First-principles data

compound	case	functional	remark	free-surface segregation energy from its most stable form, off the lattice sites beside an empty Co site, in bulk CoSi2 (negative if bound) (solute on the CoSi2 fracture surface) [eV]
Ti substituting for Co at the coincidence interface of Si-terminated CoSi2(111) with Ru(0001)	one solute atom per 0.86 nm², matched at 7:13 surface cells, rotated by 5.2°, Ru strained by 2% and 2%	DFT (r2SCAN)	not checked against measurements; an idealized interface, with no sites tried inside the Ru; the conductor would break within itself first	-0.38
Co-site Mg at the Si-terminated CoSi<sub>2</sub>(111)–BLG coincidence interface	1 solute per 1.10 nm², 3:7 surface-cell coincidence, twist 10.9°, graphene strain 0.1% and 0.1%	r2SCAN+rVV10	not checked against measurements; an idealized interface, with no sites tried inside the graphene	-2.84